Calculated properties

NbVO5 (space group P4/nmm) by DFT-r2SCAN => formation energy -2.75 eV/atom
trigonal PtSeTe (space group P3m1), V_Te^{0} defect, 27-atom simulation cell by r²SCAN+rVV10 => density of states within about 0.4 eV of the Fermi level 0.373 states/eV per atom